{"compound": "an extra Co atom in amorphous TiSi2O6", "system": "mean over cells' lowest sites", "method": "PBEsol on r2SCAN geometries", "remark": "not checked against measurements; a learned potential made the glass; charge or spin leaves the guest in some cells; this method may prefer other sites", "trap level Et − Ev (+/0) [eV]": 2.38}
{"compound": "fluorine-passivated α-Al2O3(0001) with 10.2 fluorine atoms per nm²", "system": "reaction Al(OH)* + F* + H2O(g) → Al(OH)2* + HF(g) at a top Al atom (originally bonded to 3 F and 3 O), rebuilt surface geometry, in-plane cell area 1.37 nm²", "method": "ωB97M-V//r2SCAN+rVV10", "remark": "not checked against measurements; the surface has many rebuilt forms, and lower ones may exist", "reaction energy of the ligand's uptake [eV]": 0.07}
{"compound": "rhombohedral LaAlO3", "space_group": "R-3c", "system": "Hf_{Al}–H_{i} center, charge 0, C1 symmetry, local vibrational mode: the highest of 3 found about its light atoms, mainly a stretch of Hf-H", "method": "r²SCAN", "H→D isotope shift of the defect's harmonic vibrational frequency [1/cm]": -466.7, "ratio of harmonic wavenumbers before and after replacing the H atom in the defect with deuterium": 1.400}
{"compound": "AuAl2", "space_group": "Fm-3m", "system": "Y_{Au}, chemical potentials bounded by the elemental phases or spontaneous vacancy formation, competing compounds not considered", "method": "PBEsol on r2SCAN geometries", "remark": "not checked against measurements", "solution energy of Y under Au-rich conditions, relative to bulk Y [eV]": 3.02, "solution energy of Y under Al-rich conditions, relative to bulk Y [eV]": 1.66}
{"compound": "product complex of the gas-phase reaction Ti(N(CH3)2)4 + Si(NH2)4 → Ti(N(CH3)2)3(NH2) + Si(NH2)3(N(CH3)2)", "system": "singlet; second reactant: a molecular model of an amino group; surface modeled: silicon nitride", "method": "ωB97M-V//ωB97X-D3(BJ)", "remark": "not checked against measurements", "enthalpy change from the free reactants at 298 K [kJ/mol]": -20.3}
{"compound": "reaction AlH3(N(CH3)3)* → AlH2(N(CH3)3)* + H* on Al/Sc-terminated Al3Sc(111) precovered with 5.2 I per nm²", "system": "A = 1.16 nm²", "method": "harmonic transition-state theory on r2SCAN+rVV10//rev-vdW-DF2", "remark": "the same calculation in rev-vdW-DF2 missed its lab check on clean surfaces' barriers; the layer rearranges into a higher form than its reference, and a lower one may exist; may be too fast, as any rise to the separated fragments isn't counted", "lg(k_fwd/s⁻¹) at 200 °C": 10.8, "lg(k_fwd/s⁻¹) at 300 °C": 11.1, "lg(k_fwd/s⁻¹) at 400 °C": 11.2}
{"compound": "the reaction SiH2Cl2* → SiHCl2* + H* on Si-terminated IrSi(011) (axes b < a < c) precovered with 7.6 Si per nm²", "system": "1.57 nm² cell", "method": "RPBE//rev-vdW-DF2", "remark": "a pose with a barely broken bond is lower; an adsorbed state may be short-lived", "reverse activation barrier from the separately adsorbed products [eV]": 1.20}
{"compound": "amorphous phase of In-Ga-Zn-O with 1:3:6 cation stoichiometry", "system": "O atom (bonded to 1 Ga and 2 Zn at 1.82 to 1.92 Å), no defects, quench #7", "method": "HSE06 on r2SCAN geometries", "remark": "such values missed their lab check; a learned potential made the glass", "¹⁷O quadrupolar coupling constant C_Q [MHz]": 5.48}
{"compound": "unpassivated, adsorbate-free Ge(001) surface, 2×1", "system": "reaction H2S(g) → SH* + H* (dissociative adsorption) at neighbouring atoms of two dimers in one row (bare Ge and bare Ge), surface supercell of 2.56 nm²", "method": "RPBE//r2SCAN+rVV10", "remark": "r2SCAN+rVV10 missed its lab check on barriers", "surface reaction barrier from the adsorbed reactant, E_act [eV]": 0.26, "transition state energy with respect to the isolated reactants [eV]": 0.00, "activation energy for the back reaction [eV]": 0.84}
{"compound": "HfO2/SiO2 on Si(110)", "system": "interstitial H (charge -1; 3.7 Å into the amorphous HfO2 from the SiO2/HfO2 interface nearest the channel's lower face; nearest its centre are H at 0.0 Å, Hf at 2.0 Å and Hf at 2.2 Å) in a stack", "method": "PBEsol on HSE06 geometries", "remark": "atoms' shifts narrowly missed their lab check; one small model of the interface; includes a wider rearrangement of the stack", "defect-induced Hf 4f core-level binding-energy shift without final-state effects, for an individual atom 2.0 Å from the defect centre [eV]": 0.27, "defect-induced Hf 4f core-level binding-energy shift without final-state effects, for an individual atom 2.2 Å from the defect centre [eV]": -0.30, "defect-induced O 1s core-level binding-energy shift without final-state effects, for an individual atom 2.4 Å from the defect centre [eV]": -0.15, "defect-induced O 1s core-level binding-energy shift without final-state effects, for an individual atom 2.5 Å from the defect centre [eV]": -0.24, "defect-induced O 1s core-level binding-energy shift without final-state effects, for an individual atom 2.6 Å from the defect centre [eV]": 0.10, "change in O 1s binding energy on introducing the defect (initial-state model, single atom, lower in value of 2 kinds of site 2.7 Å from the defect centre) [eV]": -0.17}
{"compound": "the gas-phase dissociative electron attachment e⁻ + HfH(NMe2)2 → HfH(NMe2)⁻ + NMe2", "method": "PBE0-D3(BJ)//ωB97X-D3(BJ)", "remark": "not checked against measurements", "thermochemical reaction threshold ΔE(0 K) [eV]": 3.77}
{"compound": "thermal ALD of Ir on Ir(211) from Ir(EtCp)(chd), then O3", "system": "doses: 10 Pa for 2 s then 100 Pa for 10 s, with 5 s purges, chd: 1,3-cyclohexadiene", "method": "a mean-field microkinetic model on RPBE//rev-vdW-DF2 (worse than guessing on published processes)", "remark": "this model missed its lab check; every site acts as a step edge in the model; the precursor already loosens a ligand as it lands; the model has no sink for the precursor's carbon, so any that stays limits growth; crowding rests on a rough rule; saturation is unsure, as dense layers rebuild the surface; etching; that may be false, as this functional puts deposition too far uphill; etching may be this functional's error", "net GPC (Ir, 100 °C) [atoms/nm²]": -6.6e+06, "net GPC (Ir, 200 °C) [atoms/nm²]": -5.8e+06, "net GPC (Ir, 300 °C) [atoms/nm²]": -5.3e+06, "net GPC (Ir, 400 °C) [atoms/nm²]": -4.9e+06}
{"compound": "monoclinic HfO2", "system": "Ba_{Hf}–S_{O} center, charge +1, spin 1/2, on the O site with 3 Hf at a mean 2.08 Å, about C1 symmetry, nucleus: O with 1 S at 1.66 Å, 2 Hf at 2.19 to 2.27 Å and 1 Ba at 2.59 Å, 1.66 Å from the atom with the most spin", "method": "HSE", "remark": "this charge is never the stable one", "a_iso(¹⁷O) [MHz]": -22.2, "electron–nuclear dipolar coupling constant T for ¹⁷O (A∥ = A_iso + 2T) [MHz]": -21.5, "CQ(¹⁷O) [MHz]": -7.88, "EFG asymmetry parameter η": 0.26, "net spin within the atom's Voronoi cell [electrons]": 0.119, "local s-channel spin population (PAW-sphere projection) [electrons]": 0.003}
{"compound": "AlF3", "system": "recoil event initiated on the aluminum sublattice, 176-atom α-AlF3 supercell at 0 K, 6-fold F-coordinated recoil atom, direction ≈ [11-20] + 3°, 38° to the nearest bond, b = 0.2 Å for the Al atom 4.8 Å ahead, one trajectory, T_recoil = 61.6 eV", "method": "r2SCAN molecular dynamics", "primary knock-on atom (PKA) kinetic energy Ek at a simulation time of 3.22 fs [eV]": 55.37, "primary knock-on atom (PKA) kinetic energy Ek at a simulation time of 4.87 fs [eV]": 48.79, "primary knock-on atom (PKA) kinetic energy Ek at a simulation time of 7.2 fs [eV]": 44.41, "primary knock-on atom (PKA) kinetic energy Ek at a simulation time of 10.96 fs [eV]": 41.00, "primary knock-on atom (PKA) kinetic energy Ek at a simulation time of 16.43 fs [eV]": 10.15, "primary knock-on atom (PKA) kinetic energy Ek at a simulation time of 24.02 fs [eV]": 5.00}
{"compound": "Ru", "space_group": "P63/mmc", "system": "isotropic in-plane tensile strain, (11-20) orientation, out-of-plane lattice spacing optimized", "method": "r²SCAN", "minimum acoustic tensor eigenvalue ρv² under 4% biaxial strain [GPa]": 141.5, "minimum acoustic tensor eigenvalue ρv² under 6% biaxial strain [GPa]": 117.2}
{"compound": "GaAs", "space_group": "F-43m", "system": "Ge on As's site at the As core of the perfect 60° dislocation, Burgers vector 1/2⟨110⟩, line along ⟨110⟩, glide plane (111), core structure: glide set, with a 5/7 ring and a single period, one defect per 16.0 Å of line", "method": "r²SCAN", "remark": "not checked against measurements; includes the potential of a charged line, which depends on the cell", "+1/-1 charge-state transition energy at the dislocation core, referenced to the bulk valence band edge [eV]": 0.68}
{"compound": "amorphous phase of In-Ga-Zn-O with 4:1:1 cation stoichiometry", "system": "Zn atom (bonded to 5 O; 2.45 Å from the defect) at interstitial H (charge -1; as a hydroxyl; nearest metals Zn at 2.5 Å, In at 2.5 Å, In at 2.7 Å, In at 2.8 Å and In at 3.0 Å)", "method": "LAK on r2SCAN geometries", "remark": "such values missed their lab check; a learned potential made the glass; metals trap two of the electrons, and in HSE06 such forms are almost never as stable as charge +1; includes a lasting rearrangement of the glass", "⁶⁷Zn NQCC (C_Q) [MHz]": 18.7}
{"compound": "Re", "space_group": "P63/mmc", "system": "dissolved Sb", "method": "RPBE on r2SCAN geometries", "remark": "the same calculation in r2SCAN missed its lab check on differences between solutes", "equilibrium activation energy for diffusion by the vacancy mechanism, relative to its most stable site [eV]": 4.46}
{"compound": "H in place of one Mo atom 2.1 Å below the Mo(110) surface", "system": "H sits at the side of the vacancy, whose formation is included", "method": "r2SCAN+rVV10 on rescaled rev-vdW-DF2 geometries", "remark": "the same calculation in rev-vdW-DF2 missed its lab check on pure metals; metastable, as the impurity lies lower away from the site", "substitution energy E_sub, H on Mo site, μ_H = ½ μ(H2, gas), μ_Mo = μ(bulk Mo) [eV]": 2.70, "segregation energy E_seg with respect to the same type of site at a depth of 4.4 Å (negative if this site is favoured) [eV]": -0.01}
{"compound": "bulk MnCl2", "space_group": "R-3m", "system": "etch reaction MnCl2(s) + HNMe2(g) → MnCl(NMe2)(g) + HCl(g)", "method": "r2SCAN+rVV10", "overall reaction energy per atom removed [eV]": 3.60}
{"compound": "InP", "system": "migration of the hafnium interstitial, path: the lowest for long-range travel, charge +2", "method": "r²SCAN", "activation energy for migration [eV]": 1.32}
{"compound": "ZrS2", "space_group": "P-3m1", "system": "1T polytype, in tension along [0001], other stresses relaxed", "method": "r2SCAN+rVV10", "volume strain εV in tension at ε = 1% [%]": 0.9, "volume strain εV in tension at ε = 2.5% [%]": 2.3, "volume strain εV in tension at ε = 5% [%]": 4.7, "volume strain εV in tension at ε = 7.5% [%]": 7.1, "volume strain εV in tension at ε = 8.8% [%]": 8.4, "volume strain εV in tension at ε = 10% [%]": 9.6}
{"compound": "amorphous In-Zn oxide (In:Zn = 1:5)", "system": "O atom (neighbours Zn at 2.02 Å (which has 5 O), Zn at 2.05 Å (5 O), In at 2.20 Å (6 O), In at 2.26 Å (5 O)), defect-free, quenched sample 2, 1 eV broadening, energy scale calibrated to ZnO's measured peak", "method": "LAK with a full core hole on r2SCAN geometries", "remark": "such values missed their lab check; a learned potential made the glass", "O K-edge XANES onset energy at σ = 0.25 Mb [eV]": 531.38, "centroid energy of the O K-edge absorption spectrum between 528 and 548 eV [eV]": 538.37, "position of the 1st of 2 absorption peaks at the O K edge [eV]": 534.3, "position of the 2nd of 2 oxygen K-edge absorption peaks [eV]": 538.9}
{"compound": "the gas-phase ion-pair formation e⁻ + As(NEtMe)2(OH) → As(NEtMe)2⁺ + OH⁻ + e⁻", "method": "PBE0-D3(BJ)//ωB97X-D3(BJ)", "remark": "not checked against measurements", "thermochemical reaction threshold ΔE(0 K) [eV]": 7.66}
{"compound": "amorphous phase of In-Ga-Zn-O with 2:3:1 cation stoichiometry", "system": "O atom (bonded to 2 In and 2 Zn; 2.51 Å from the defect) at an O vacancy holding one H (charge +1; as H on metal; the missing O was bonded to 2 Ga and 1 Zn; nearest metals Ga at 1.7 Å, Ga at 1.7 Å, Zn at 2.6 Å, Ga at 3.5 Å and Zn at 3.5 Å)", "method": "HSE06 on r2SCAN geometries", "remark": "such values missed their lab check; a learned potential made the glass; includes a lasting rearrangement of the glass", "¹⁷O quadrupolar coupling constant C_Q [MHz]": 2.51}
{"compound": "hydrogenated amorphous silicon, with 10% H (modelled as H12Si108)", "system": "reaction Si-Si + H2S → Si-SH + H-Si of one molecule with one Si-Si bond, at one 2.36 Å bond picked as typical, with the attacked Si bonded to 4 Si, and the leaving Si to 4 Si at angles of 88°, 102° and 111° to the bond", "method": "transition-state theory on r2SCAN+rVV10", "remark": "not checked against measurements; a learned potential made the glass; other bonds change too; some cells of the glass have a lower form; may be several orders of magnitude too high; no tunnelling or back reaction", "log10 per-bond rate (s⁻¹, equilibrated with 1 bar of gas, 25 °C)": -41.7}
{"compound": "amorphous InGaZnO4 quenched at 3 K/ps", "system": "Ga atom (bonded to 5 O at 1.88 to 2.04 Å), no defects, quench #6", "method": "HSE06 on r2SCAN geometries", "remark": "such values missed their lab check; a learned potential made the glass; the sign means little, as η is near 1", "⁷¹Ga NMR quadrupolar coupling parameter C_Q [MHz]": 13.5}
{"compound": "otherwise clean Si(001)-2×1, with one C atom in the nearest like top site that isn't bonded to the site", "system": "reaction SiH3* → SiH2* + H* (decomposition of an adsorbed fragment; the group's H moves to a surface Si atom that is three or more bonds from its site) at the two atoms of one dimer (Si-SiH3 and Si-H), 2.36 nm² cell", "method": "transition-state theory on HSE06-D3(BJ)//r2SCAN+rVV10", "remark": "r2SCAN+rVV10 missed its lab check on barriers; a bare dimer is flat rather than buckled in some state; a lower path may exist; a spin crossing wasn't calculated; a structure isn't fully relaxed; its electronic state is in doubt", "log10[k(400 °C)/s⁻¹]": 5.6, "log10[k(600 °C)/s⁻¹]": 7.3, "log10[k(800 °C)/s⁻¹]": 8.3, "log10[k(1000 °C)/s⁻¹]": 9.0}
{"compound": "SiHCl2 adsorbed on silicon-terminated RhSi(011) with the MnP structure (lattice axes b < a < c) and a precoverage of 8.8 Cl per nm²", "system": "A = 1.58 nm²", "method": "RPBE//rev-vdW-DF2", "remark": "the same calculation in rev-vdW-DF2 missed its lab check on clean surfaces; the layer rearranges into a higher form than its reference, and a lower one may exist; an adsorbed state may be short-lived", "formation energy taking HCl(g), SiH4(g) and H2(g) as reference states [eV]": 0.00, "ΔE_ads relative to the clean surface (positive = weaker adsorption) [eV]": 2.01}
{"compound": "WN(0001)/w-Zn0.67Mg0.33O(0001)/WN(0001) junction in short circuit with W termination of both electrodes", "system": "8 cation planes thick, ordered alloy with zigzag chains of the rarer cation, NiAs-type WN strained to fit the film, single domain, planes counted from the interface that the polarization points away from", "method": "r2SCAN+rVV10", "remark": "not checked against measurements; an interface reacted", "cation–anion polar displacement along the film normal in cation plane 7 [Å]": 0.55, "cation–anion polar displacement along the film normal in cation plane 8 [Å]": 0.36}
{"compound": "isolated Ti adatom on Ni(111) under 1.5% biaxial compressive strain", "method": "RPBE", "nearest Ni neighbor distance in the transition-state geometry of the most favorable hop [Å]": 2.17, "height above the topmost atom of the clean surface at the saddle point of the lowest-barrier hop [Å]": 1.67, "atoms-in-molecules (AIM) charge at the saddle point of the minimum-barrier hop [e]": 1.06, "abs(μ_spin) on the adatom (Hirshfeld, easiest-hop saddle) [μB]": 0.50}
{"compound": "TaN", "space_group": "P-6m2", "system": "bound S–vacancy pair, with the vacancy on the N site,, S adjacent to 6 Ta and 8 N", "method": "r2SCAN+rVV10 on rescaled r2SCAN geometries", "remark": "not checked against measurements; the small cell strains the interstitial, raising its energy", "Eb of interstitial S to the vacancy (no ZPE, Eb > 0 for attraction) [eV]": 9.10, "Eb(S–vacancy) for interstitial S (positive = bound, incl. r²SCAN ZPE) [eV]": 9.09}